Calculated properties

pristine Cu2O (111) facet, surface Cu atom (bonded to O, and to Cl of the adsorbate; 0.6 Å below the adsorbate-free surface's top heavy atom) beside reacted SiH2Cl2 (split into ClH2Si (on Cu and O) and Cl (on Cu)), surface concentration Γ = 0.81 nm⁻²
functional: PBEsol ΔSCF on r²SCAN+rVV10 geometries
remark: its lab check passed, but had no case like this; another termination may be more stable; the surface is metastable, as it has a lower form; includes a rearrangement of the slab; other products may be lower; less sure for a transition metal in a compound
E_B(Cu 2p3/2) − E_B(substrate Cu 2p3/2): 0.33 eV